Calculated properties

r2SCAN+D3(BJ) run on alpha-UO3 (P-3m1), (10-10) surface, 16.3 Å film finished: ionization potential = 7.58 eV
GGA-PBEsol run on Ba₂MgF₆, slab model of the (100) surface, thickness: approx. 8 Å, indexing: ordered cell finished: ionization potential = 7.28 eV
HSE run on (100)-oriented TiVO₄ surface (Pmma, no. 51), 5.7 Å thin film finished: ionization potential = 5.75 eV
GGA-PBEsol run on (100)-oriented Cd₃Zn₂S₃Te₂ surface (I4̄m2, no. 119), 4.2 Å thin film finished: ionization potential = 5.12 eV
r²SCAN run on (100)-oriented Ga₃NP₂ surface (I4̄m2, no. 119), 3.6 Å thin film finished: ionization potential = 5.27 eV
r2SCAN+D3(BJ) run on Hf₃PtS₈, neutral vacancy on the S sublattice (V_S) (site 4 of 4) in a sheet, 36 atoms per supercell (remark: doubtful) finished: ionization potential = 6.48 eV
DFT-LDA run on (112̄0)-oriented Cd₃Zn₂S₂Te₃ surface (R3m, no. 160), 8.5 Å thin film finished: ionization potential = 5.59 eV
PBEsol+D3 run on As₂Se₃, S-on-Se substitution (S_Se) (3-fold site) in a sheet, site fraction 1/27 finished: ionization potential = 5.36 eV
HSE12s run on At (Cmce, no. 64), 2D sheet, 4 ML finished: ionization potential = 6.14 eV
rVV10 run on SbAsTe₃ (C2/m, no. 12), 2D sheet, layer number N = 1 finished: ionization potential = 4.98 eV
GGA-PBEsol run on (101̄0)-oriented LiLaAg₂P₂ surface (P3̄m1, no. 164), 14.8 Å thin film finished: ionization potential = 4.55 eV
HSE run on Sb₆STe₈, 2D sheet (remark: doubtful) finished: ionization potential = 5.51 eV
rVV10 run on PH₄I (P4/nmm, no. 129), 2D sheet, layer number N = 1 finished: ionization potential = 6.17 eV
GGA-PBEsol run on RbRuF₆, slab model of the (112̄0) surface, ~8 Å thick, outermost F replaced by Br finished: ionization potential = 6.59 eV
BEEF-vdW run on (100)-oriented La₂NBi surface (P4/nmm, no. 129), 9.5 Å thin film finished: ionization potential = 3.25 eV
r2SCAN+SOC run on (112̄0)-oriented RbBiF₆ surface (R3̄, no. 148), 11.7 Å thin film finished: ionization potential = 10.18 eV
GGA-PBEsol run on (100)-oriented AcHO₂ surface (P2₁, no. 4), 17.0 Å thin film finished: ionization potential = 4.51 eV
HSE run on (110)-oriented In₂AsBi surface (I4̄2d, no. 122), 6.9 Å thin film finished: ionization potential = 4.74 eV
r²SCAN run on CdHgTe2 (P3m1), (11-20) surface, 4.6 Å film finished: ionization potential = 5.55 eV
r²SCAN run on (100)-oriented InGa₂As₂Sb surface (Imm2, no. 44), 6.3 Å thin film finished: ionization potential = 4.98 eV
r²SCAN run on (110)-oriented Ga₂V₂O₇ surface (C2/m, no. 12), 14.6 Å thin film finished: ionization potential = 4.70 eV
r²SCAN run on MgCd2Hg2Te5 (Imm2), (010) surface, 6.9 Å film finished: ionization potential = 5.30 eV
GGA-PBEsol run on (100)-oriented Cu₂InGaSe₂Te₂ surface (C2, no. 5), 14.7 Å thin film finished: ionization potential = 4.74 eV
HISS run on (101̄1)-oriented hexagonal Gd₂O₂S surface (P3̄m1, no. 164), 5.9 Å thin film finished: ionization potential = 2.57 eV
GGA-PBEsol run on (112̄0)-oriented KN₃ surface (R3̄m, no. 166), 6.2 Å thin film finished: ionization potential = 4.70 eV
PBE0@PBE run on In₆TeS₃Se₂ (Cm, no. 8), 2D sheet, layer number N = 1 (remark: doubtful) finished: ionization potential = 6.72 eV
rVV10 run on AgNCO (P2₁/m, no. 11), 2D sheet, 3 ML finished: ionization potential = 7.43 eV
MS0 run on (100)-oriented LiAgSO₄ surface (I4̄, no. 82), 5.1 Å thin film finished: ionization potential = 6.75 eV
GGA-PBEsol run on CsYbS2 (R-3m), (11-20) surface, 7.9 Å film (remark: 4f levels left out) finished: ionization potential = 4.29 eV
DFT-LDA run on TlGeF2Br (P21/m), sheet, 1 layer finished: ionization potential = 5.98 eV
PBEsol+D3 run on (101̄1)-oriented hexagonal La₂O₃ surface (P3̄m1, no. 164), 11.8 Å thin film finished: ionization potential = 1.77 eV
r²SCAN run on (0001)-oriented hexagonal Gd₂O₃ surface (P3̄m1, no. 164), 5.8 Å thin film finished: ionization potential = 6.15 eV